Simulation summary

HSE06 hybrid DFT gives V2Al intermetallic (I4/mmm, tetragonal) (in the Nb2Al lattice) a density of states within about 0.2 eV of the Fermi level of 0.647 states/eV per atom, a mean Fermi velocity of 3.892 10⁵ m/s, a shear modulus (Hill average) of 52.16 GPa, a Young's modulus (Hill average) of 117.0 GPa, an elastic constant C11 of 91.48 GPa and an elastic constant C12 of 23.39 GPa.
HISS predicts that Mn3Si (trimanganese silicide) (Pm-3n, cubic) (at p = 6 GPa) has a net moment of 3.03 μB per atom.
DFT (PBEsol) gives MgIn2GeN4 (I-42m) a bulk modulus of 144 GPa.
r2SCAN meta-GGA gives A15 Ti3Ir (Pm-3n) (+1.5% uniaxial strain along [110]) an energy relative to the unstrained cell of -1.974 meV/atom and a uniaxial stress, positive in tension of 0.235 GPa.
B3PW91 predicts that K2TeBrCl5 (I4mm, tetragonal) (-2.4% [100] uniaxial strain) has a calculated smallest direct gap of 3.707 eV.
MACE-MPA-0 (machine-learned potential) gives Ba2ZrGeO6 (P4/mmm, tetragonal) (ordered P4/mmm structure with 67% unlike-atom pairs) a volume of 13.9 Å³ per atom.
DFT-LDA gives Ti3Cr2C2N3 (I4mm, tetragonal) (at p = 4 GPa) a density of states within about 0.2 eV of the Fermi level of 0.513 states/eV per atom, a spin polarisation near the Fermi level of 7.56 % and a largest spin moment on one atom of 2.097 μB.
WC predicts that MgZn3Se4 (magnesium zinc selenide) (P-43m, cubic) has an energy of formation of -0.80 eV per atom.